Calculated properties

LDA run on MnFeCo3Pd3 [Pmmm], at the lattice parameters of MnFeCo3Ni3 (remark: doubtful) finished: net moment = 0.73 μB/atom
PBEsol run on La2MnCoPb2 [P-4m2] finished: net moment = 0.75 μB/atom